Simulation summary

compound; space group; case; functional; remark; result
dissociative ionization of gas-phase AlBr3(C2H4) by electron impact to give AlBr2(C2H4)⁺ + Br + 2e⁻; -; -; CCSD(T)//ωB97X-D3(BJ); not checked against measurements; thermochemical threshold energy at 0 K 10.72 eV
β-Si3N4; P6_3/m; Sb_N, charge -3, spin 1/2, on the N site with 3 Si at a mean 1.74 Å, about C1 symmetry, nucleus: N with 3 Si at 1.75 to 1.82 Å, 2.75 Å from the atom with the most spin; DD-PBE0 on HSE06 geometries; this charge is never the stable one; "isotropic ¹⁴N hyperfine coupling a 24.9 MHz; axial ¹⁴N hyperfine coupling b (A∥ = a + 2b) 4.14 MHz; quadrupole coupling eQVzz/h of ¹⁴N -2.45 MHz; net spin on the atom (in its Voronoi cell) 0.089 electrons"
α-cristobalite SiO2(101) terminated by 4.9 non-geminal single silanol groups per nm²; -; "reaction O-Mg(C5H5)* + NH3 → O-Mg(NH2)* + CpH (co-reactant's ligand exchange; following O-H* + MgCp2 → O-Mg(C5H5)* + CpH; the grafted Mg is bonded to one O and one OH of the surface), in-plane supercell area 1.63 nm²"; ωB97M-V//r²SCAN+rVV10; "not checked against measurements; other bonds change too"; "reaction energy (from the separated reactants to the separated products) -0.63 eV; reaction energy (from the separated reactants to the adsorbed products, before desorption) -1.24 eV; desorption energy of the gaseous product 0.61 eV"
Au2SrGe2; I4/mmm; r2SCAN lattice parameters and atomic positions; r²SCAN+SOC; -; "product ρλ of resistivity and mean free path (constant mean free path, along a) 17.0 ×10⁻¹⁶ Ω m²; product ρλ of resistivity and mean free path (constant mean free path, along c) 11.4 ×10⁻¹⁶ Ω m²; product ρλ of resistivity and mean free path (constant mean free path, from the conductivity's mean over directions) 14.6 ×10⁻¹⁶ Ω m²"